DFT results

According to LAK on r2SCAN geometries, an H on metal at an O vacancy holding two H (charge 0) in In-Ga-O in the amorphous phase (In:Ga at. ratio 1:1) (remark: such values missed their lab check, which had only other elements; a learned potential made the glass; some sites include a lasting rearrangement of the glass) has a size of the quadrupole coupling C_Q of ²H (mean over 16 sites) of 0.065 MHz, a size of the quadrupole coupling C_Q of ²H (lowest of 16 sites) of 0.029 MHz, a size of the quadrupole coupling C_Q of ²H (highest of 16 sites) of 0.101 MHz, a scatter (1σ) of the size of the quadrupole coupling C_Q of ²H (over 16 sites) of 0.020 MHz, a size of the quadrupole coupling C_Q of ²H (mean over the 4 sites where it's bonded to 2 In) of 0.045 MHz and a size of the quadrupole coupling C_Q of ²H (mean over the 5 sites where it's bonded to 1 In and 1 Ga) of 0.071 MHz.